Compound & Space group & Case & Theory & Remark & Result \\
\hline
ruthenium metal & Fm$\bar{3}$m, cubic & Os on Ru's site at the coherent twin boundary on (111) & PBEsol on r2SCAN geometries & not checked against measurements & E$_{seg}$ at the site nearest the fault plane, negative for binding -0.013 eV \\
carborundum & P6$_{3}$mc, hexagonal & Ge on Si's site at the single Shockley stacking fault (3,1) on (0001), 4H, Zhdanov sequence towards the Si face, q = 0 & PBEsol on rescaled r2SCAN geometries (VASP) & not checked against measurements & E$_{seg}$ (site nearest the SF plane vs. bulk h site, negative = bound) 0.019 eV; segregation energy E$_{seg}$ for the most favorable site near the fault (referenced to the hexagonal site in the bulk, negative values indicate attraction) 0.000 eV \\
gallium(III) antimonide & F$\bar{4}$3m, cubic & In on Ga's site at the antiphase boundary on (110), charge state 0 & HSE06 on r2SCAN geometries (VASP) & not checked against measurements & E$_{seg}$ at the site nearest the fault plane, negative for binding 0.069 eV; minimum segregation energy among sites near the fault, negative if attractive -0.004 eV \\
Ti in place of one Si atom 0.6 Å below the Co/Si-terminated CoSi(100) surface & - & - & RPBE on rescaled rev-vdW-DF2 geometries & the same calculation in rev-vdW-DF2 missed its lab check on pure metals & energy of the impurity at this site relative to the same kind of site 4.4 Å deep (negative means more stable here) -0.20 eV \\